With LAK ΔSCF on r2SCAN geometries, we obtain for an O atom (neighbours Zn at 1.90 Å (which has 4 O), Zn at 2.01 Å (4 O), In at 2.09 Å (5 O), In at 2.12 Å (6 O); 3.67 Å from the defect) at an O vacancy holding one H (charge +1; as H on metal; the missing O was bonded to 2 Ga and 2 Zn; nearest metals Zn at 1.7 Å, Ga at 1.7 Å, Ga at 2.3 Å, Zn at 2.6 Å and Zn at 3.6 Å) in amorphous InGaZnO4 (a-InGaZnO4) (remark: not checked against measurements; a learned potential made the glass; without the cell's charged background, about 0.2 eV higher per unit of positive charge) a core-level O 1s binding-energy shift (relative to its element's mean in the defect-free film) of -0.29 eV.